Crystal; Case; Method; Remark; Result
bare Cu(111) slab; "reaction Hf(OtBu)4 → C16H35HfO4* + H* (by C-H scission; Hf(OtBu)4 = tetrakis(tert-butoxo)hafnium) at a full inhibitor layer of pyridine (bound by pyridine → C5H4N* + ½ H2; 4.7 per nm²), cell footprint 1.48 nm², gas pressure set to 10 Pa"; transition-state theory on optB88-vdW//r2SCAN+rVV10; "not checked against measurements; a higher saddle may lie on the way; assumes that the H is carried off; the inhibitors move aside, over an unknown barrier; with estimated vibrations"; "log10(r_net / s⁻¹) per site at 150 °C, competing reactions neglected -30.3; log10(r_net / s⁻¹) per site at 250 °C, competing reactions neglected -25.6; log10(r_net / s⁻¹) per site at 350 °C, competing reactions neglected -22.3"
an isolated pair of neutral Ne and Cl atoms; lowest electronic state found, the interaction energy over the bare nuclei's repulsion; scalar-relativistic r2SCAN; not checked against measurements; "φ(r = 0.125 Å) 0.448; φ(r = 0.15 Å) 0.396; φ(r = 0.2 Å) 0.311; φ(r = 0.25 Å) 0.245; φ(r = 0.3 Å) 0.195; φ(r = 0.35 Å) 0.160"
isolated slab with 12 metal-atom layers built from bulk ferroelectric Pca21 ZrO₂ in the (001) orientation; P ∥ c, OH⁻(ads) on the P+ face and H⁺(ads) on the P− face, 1 of each per 27 Å² cell; r2SCAN+rVV10; not checked against measurements; "interlayer separation Δz between cation planes 7 and 8 (plane 1 at the positive polar surface) 2.540 Å; interlayer separation Δz between cation planes 8 and 9 (plane 1 at the positive polar surface) 2.542 Å; interlayer separation Δz between cation planes 9 and 10 (plane 1 at the positive polar surface) 2.538 Å; interlayer separation Δz between cation planes 10 and 11 (plane 1 at the positive polar surface) 2.556 Å; interlayer separation Δz between cation planes 11 and 12 (plane 1 at the positive polar surface) 2.510 Å"
β-Mo₂N(001) surface reaction MoBr₂(ad) + H(ad) → MoBr(ad) + HBr(ad) (Mo/N termination); -; r2SCAN+rVV10//rev-vdW-DF2; "the same calculation in rev-vdW-DF2 missed its lab check; the program warned about an electronic state; only an estimate, as no saddle converged"; ΔE‡ from the separately adsorbed reactants 2.59 eV
cerium-doped HfO₂ in the polar Pca2_1 phase, Ce on 25% of cation sites; unstressed, one Hf₂₄Ce₈O₆₄ special quasi-random structure, single-domain, long axis labelled 1, positive 3 along the polarization relative to the fluorite parent phase; DFT (r2SCAN); not checked against measurements; "elastic stiffness constant C11 323 GPa; elastic stiffness constant C22 386 GPa; elastic stiffness constant C33 381 GPa; elastic stiffness constant C23 143 GPa; elastic stiffness constant C13 116 GPa; elastic stiffness constant C12 140 GPa"
the reaction Ti(CH3)2(Cp)* → Ti(CH3)(Cp)* + CH3* on Si-terminated C49-TiSi2(021) (axes a < c < b); -; r2SCAN+rVV10//rev-vdW-DF2; this method puts whole depositions too far uphill; ΔE_rxn (species adsorbed separately) -1.38 eV
tetragonal (P42/nmc) ZrO2 with Lu on 6.25% of the cation sites and Ta on 6.25% of the cation sites; stress-free, one quasi-random Zr28Lu2Ta2O64 cell; r2SCAN+rVV10; -; "mean Z* of Lu 3.98 e; mean Z* of Zr 5.45 e; mean Z* of Ta 6.20 e; mean Z* of O -2.70 e"
amorphous InGaZnO4; In atom (bonded to 5 O at 2.05 to 2.21 Å), defect-free, quenched sample 4; r2SCAN with semicore states; "such values missed their lab check, which had only other elements; a learned potential made the glass"; ¹¹⁵In quadrupole coupling C_Q (eQV_zz/h) 244 MHz
bare Ru(0001) slab; "reaction Hf(OiPr)4 → C12H27HfO4* + H* (by C-H scission; Hf(OiPr)4 = tetraisopropoxohafnium) at a full inhibitor layer of (dimethylamino)trimethylsilane (bound by SiMe3(NMe2) → SiC5H14N* + ½ H2; 1.9 per nm²), cell footprint 1.57 nm²"; rev-vdW-DF2//r2SCAN+rVV10; "not checked against measurements; the inhibitors move aside, over an unknown barrier"; ΔE, separated reactants → adsorbed products -0.31 eV
bare Pt(111) slab; "reaction Ru(tmm)(CO)3 → Ru(tmm)(CO)2* + CO* (Ru(tmm)(CO)3 = tricarbonyl(trimethylenemethane)ruthenium) at a full inhibitor layer of bis(dimethylamino)dimethylsilane (bound by SiMe2(NMe2)2 → SiC6H17N2* + ½ H2; 1.2 per nm²), cell footprint 1.67 nm²"; r2SCAN+rVV10; -; "d(Ru–C) of the reacting pair at the TS 2.21 Å; d(Ru–Pt) of the reacting pair at the TS 2.78 Å; d(C–Pt) of the reacting pair at the TS 2.05 Å"
the gas-phase dissociation CoCp(CO)(PH3) → Co(CO)(PH3) + Cp; -; PBE0-D3(BJ)//ωB97X-D3(BJ); not checked against measurements; BDE at 0 K 3.25 eV
the Lu vacancy on Al/Lu-terminated L12 Al3Lu(100); ideal cut, lowest-energy termination; RPBE + transition-state theory with r2SCAN vibrations; "the same calculation in r2SCAN missed its lab check on pure metals' adatoms; an unusually large prefactor, for which the harmonic approximation is untested"; "log10 of the defect diffusion coefficient in cm²/s at 300 °C -18.5; log10 of the mass-transfer surface diffusivity δs·Ds in cm^3/s at 100 °C, stoichiometric composition -43.0; log10 of the mass-transfer surface diffusivity δs·Ds in cm^3/s at 300 °C, stoichiometric composition -30.4; log10 of the mass-transfer surface diffusivity δs·Ds in cm^3/s at 400 °C, stoichiometric composition -26.9"